{"compound": "Ag2ZrSe3", "space_group": "C2/m, #12", "method": "r2SCAN+rVV10", "heat of formation [eV atom⁻¹]": -0.77}